Calculated properties

Task: estimate the HSE result for a defect pair of Si-site Sc and a native C interstitial in 4H-SiC (P6₃mc, hexagonal) (4H polytype, charge -2, spin 1/2, on the quasi-cubic site of Si, about Cs symmetry, nucleus: Si with 4 C at 1.73 to 1.88 Å, 1.73 Å from the atom with the most spin, mean of 2 alike) (remark: the isotropic part lacks core polarization).
Answer: ²⁹Si principal hyperfine coupling constant (smallest in magnitude) 11.7 MHz, middle principal silicon-29 HFC value by magnitude 14.3 MHz and silicon-29 hyperfine interaction along the principal axis of strongest coupling 15.7 MHz